Calculated properties

## Sc3AlN4 (Amm2)
PBEsol results
remark: doubtful: the cell and its end members may not have kept one structure
ΔE_mix vs. P42/mnm AlN and P42/mnm ScN: 63.26 meV atom⁻¹